Computed values

crystal, symmetry, system, theory, remark, result
beta-silicon nitride, -, "C_Si-C_Si pair, charge +1, Cs symmetry, local vibrational mode: the 2nd highest of 5", RPBE at r2SCAN's lattice, -, harmonic wavenumber ν̃ 1204 cm^-1
(10-10) face of AlN whose topmost Al atoms each carry one NH₂ and whose topmost N atoms each carry one H, -, "band of the symmetric C-H stretch of CH3 bonded to N (one mode per cell) at the reacting site after the step N-H* + Hf(NEtMe)4 → N-Hf(NEtMe)3* + HNEtMe, cell area 0.9 nm²", DFT (PBEsol), the product may have lower forms, band position (harmonic approximation) 2835 cm^-1
α-cristobalite SiO2(101) with 4.9 single silanols per nm², -, "band of the Si-O stretch of O bonded to Hf and Si (mixed with the Hf-O stretch of O bonded to Hf and Si; one mode per cell) at the reacting site after the step O-H* + HfCl4 → O-HfCl3* + HCl, 1.6 nm² cell", DFT (PBEsol), such values missed their lab check in r2SCAN+rVV10; the product may have lower forms, band position (harmonic approximation) 1009 cm^-1
4H-SiC, P63mc, "Sc on Si's site next to interstitial H, 4H polytype, charge 0, Cs symmetry, local vibrational mode: the 3rd highest of 4, a bend or wag of H across its bond to C", RPBE at r2SCAN's lattice, may lie within the host's longitudinal optical band, harmonic wavenumber ν̃ 957 cm^-1
InGaZnO₄ (IGZO), No. 10, "N_O-Si_Ga pair, Ga and Zn ordered in rows, charge +2, C1 symmetry, local vibrational mode: the 3rd highest of 3", DFT (r2SCAN), "its lab check passed, but had no case like this", harmonic wavenumber ν̃ 816 cm^-1; harmonic LVM frequency ω with ³⁰Si instead of ²⁸Si as the defect Si atom 814 cm^-1; harmonic frequency ω with nitrogen-15 substituted for the defect's nitrogen-14 atom 810 cm^-1
clean Si0.75Ge0.25(001)-2×1, -, "band of the symmetric Si-Cl stretch of Cl bonded to Si (mixed with the Si-Si stretch of SiH bonded to two Cl and Si; one mode per cell) at the reacting site after the step SiH2Cl2(g) → SiHCl2* + H* (at the two atoms of one dimer (bare Si and bare Si)), cell area 2.4 nm²", rev-vdW-DF2, the product may have lower forms, band position (harmonic approximation) 512 cm^-1
Si(001)-2×1 without spectator adsorbates, -, "band of the Ge-Cl stretch of Cl bonded to Ge (one mode per cell) at the reacting site before the step H* + Cl* → HCl(g) (at the two atoms of one dimer (Si-H and Ge-Cl)), cell area 2.4 nm²", DFT (PBEsol), -, band position (harmonic approximation) 373 cm^-1
corundum (alumina), -, "Si_Al-Hᵢ pair, charge -1, C3 symmetry, local vibrational mode: the highest of 2, mainly a stretch of Si-H", RPBE at r2SCAN's lattice, "rough, as the stretch pulls hard on its neighbours", harmonic wavenumber ν̃ 2732 cm^-1
gaseous CoF3⁺, -, "sextet, cation of: cobalt trifluoride", ωB97X-D3(BJ), a ground state's spin is unsure, harmonic wavenumber of normal mode 1 of 6 in order of increasing frequency 66 cm^-1; harmonic wavenumber of normal mode 2 of 6 in order of increasing frequency 158 cm^-1; harmonic wavenumber of normal mode 3 of 6 in order of increasing frequency 164 cm^-1; harmonic wavenumber of normal mode 4 of 6 in order of increasing frequency 696 cm^-1; harmonic wavenumber of normal mode 5 of 6 in order of increasing frequency 767 cm^-1; harmonic wavenumber of normal mode 6 of 6 in order of increasing frequency 768 cm^-1
bare Ru(0001) surface, -, "band of the antisymmetric deformation of CH3 bonded to C (2 modes per cell) at the reacting site before the step Et* + H* → C2H6 (earlier: C2H6 dissociates at a bond to H), cell area 1.0 nm²", DFT (PBEsol), such values missed their lab check in r2SCAN+rVV10, intensity-weighted band centre (harmonic) 1393 cm^-1
"hydroxylated MgO(111), with 13.1 bridging OH per nm²", -, "gain peak (mostly the symmetric C-H stretch of CH3 bonded to Si) in the infrared difference spectrum (after less before, reacting groups only, field normal to the surface, 20 cm-1 line width) of the step O-H* + SiMe3(NMe2) → O-SiMe3* + HNMe2, cell area 0.9 nm²", r2SCAN+rVV10, such values missed their lab check in r2SCAN+rVV10; the product may have lower forms, band position (harmonic approximation) 2996 cm^-1
otherwise H-covered Ge(110), -, "band of the wag of PH2 bonded to Ge (one mode per cell) at the reacting site after the step PH3(g) → PH2* + H* (at two bonded surface atoms (bare Ge and bare Ge)), 1.4 nm² cell", DFT (PBEsol), the product may have lower forms, band position (harmonic approximation) 607 cm^-1
gaseous AsCl3⁺, -, "doublet, cation of: arsenic trichloride", ωB97X-D3(BJ), -, harmonic wavenumber of normal mode 1 of 6 in order of increasing frequency 153 cm^-1; harmonic wavenumber of normal mode 2 of 6 in order of increasing frequency 154 cm^-1; harmonic wavenumber of normal mode 3 of 6 in order of increasing frequency 186 cm^-1; harmonic wavenumber of normal mode 4 of 6 in order of increasing frequency 449 cm^-1; harmonic wavenumber of normal mode 5 of 6 in order of increasing frequency 500 cm^-1; harmonic wavenumber of normal mode 6 of 6 in order of increasing frequency 500 cm^-1
wurtzite GaN, P63mc, "O on N's site, charge +1, C3v symmetry, local vibrational mode: the 2nd highest of 2, in a phonon gap", HSE06 at r2SCAN's lattice, "its lab check passed, but had no case like this", harmonic wavenumber ν̃ 421 cm^-1
clean Si0.5Ge0.5(001)-2×1, -, "band of the bend of SiH bonded to Ge and two Si (2 modes per cell) at the reacting site after the step AsH3(g) → AsH2* + H* (at the two atoms of one dimer (bare Si and bare Si)), cell area 2.5 nm²", r2SCAN+rVV10, the product may have lower forms, intensity-weighted band centre (harmonic) 616 cm^-1; harmonic vibrational frequency upon H-to-D isotopic substitution 462 cm^-1
monoclinic hafnium oxide, -, "Si_Hf-Oᵢ pair, charge +1, at a 3-fold site of O, C1 symmetry, local vibrational mode: the only one, mainly a stretch of O-O", DFT (r2SCAN), "its lab check passed, but had no case like this", harmonic wavenumber ν̃ 1056 cm^-1; harmonic vibrational frequency with ¹⁸O substituted for ¹⁶O at the defect O atom 1027 cm^-1; localized-mode frequency in the harmonic approximation with an O at 1.35 Å from the defect's O labeled as ¹⁸O rather than ¹⁶O 1027 cm^-1
zinc-blende aluminum arsenide, -, "Hᵢ, charge -1, C2v symmetry, local vibrational mode: the 2nd highest of 4", HSE06 at r2SCAN's lattice, the cell may be too small, "harmonic vibrational frequency (64-site supercell, single k-point) 977 cm^-1"
gaseous NI3, -, name: nitrogen triiodide, ωB97X-D3(BJ), -, harmonic wavenumber of normal mode 1 of 6 in order of increasing frequency 112 cm^-1; harmonic wavenumber of normal mode 2 of 6 in order of increasing frequency 113 cm^-1; harmonic wavenumber of normal mode 3 of 6 in order of increasing frequency 164 cm^-1; harmonic wavenumber of normal mode 4 of 6 in order of increasing frequency 355 cm^-1; harmonic wavenumber of normal mode 5 of 6 in order of increasing frequency 671 cm^-1; harmonic wavenumber of normal mode 6 of 6 in order of increasing frequency 672 cm^-1
c-indium oxide, -, "N_O-Si_In pair, charge 0, C1 symmetry, local vibrational mode: the 2nd highest of 7 found about its light atoms, mainly a stretch of O-Si", RPBE at r2SCAN's lattice, "its lab check passed, but had no case like this; the structure may be metastable in r2SCAN", harmonic wavenumber ν̃ 719 cm^-1
monoclinic gallium oxide, -, "C_O-Hᵢ pair, charge +1, at a 3-fold site of O, C1 symmetry, local vibrational mode: the 2nd highest of 4, a bend or wag of H across its bond to O", PBEsol at r2SCAN's lattice, -, "harmonic vibrational frequency (80-site supercell, single k-point) 1367 cm^-1"
gaseous HfOF2⁺, -, "doublet, cation of: difluorooxohafnium", ωB97X-D3(BJ), -, harmonic wavenumber of normal mode 1 of 6 in order of increasing frequency 114 cm^-1; harmonic wavenumber of normal mode 2 of 6 in order of increasing frequency 167 cm^-1; harmonic wavenumber of normal mode 3 of 6 in order of increasing frequency 170 cm^-1; harmonic wavenumber of normal mode 4 of 6 in order of increasing frequency 704 cm^-1; harmonic wavenumber of normal mode 5 of 6 in order of increasing frequency 723 cm^-1; harmonic wavenumber of normal mode 6 of 6 in order of increasing frequency 741 cm^-1
monoclinic zirconia, -, "Fᵢ-Hᵢ pair, charge +1, C1 symmetry, local vibrational mode: the highest of 2, mainly a stretch of O-H", RPBE at r2SCAN's lattice, -, harmonic wavenumber ν̃ 3521 cm^-1
zircon-type hafnium silicate, -, "Y_Hf-Hᵢ pair, charge 0, C1 symmetry, local vibrational mode: the highest of 4, mainly a stretch of O-H", RPBE at r2SCAN's lattice, "rough, as the stretch pulls hard on its neighbours", harmonic wavenumber ν̃ 3108 cm^-1
gaseous PHBr2, -, name: dibromophosphine, ωB97X-D3(BJ), -, harmonic wavenumber of normal mode 1 of 6 in order of increasing frequency 128 cm^-1; harmonic wavenumber of normal mode 2 of 6 in order of increasing frequency 417 cm^-1; harmonic wavenumber of normal mode 3 of 6 in order of increasing frequency 433 cm^-1; harmonic wavenumber of normal mode 4 of 6 in order of increasing frequency 822 cm^-1; harmonic wavenumber of normal mode 5 of 6 in order of increasing frequency 884 cm^-1; harmonic wavenumber of normal mode 6 of 6 in order of increasing frequency 2455 cm^-1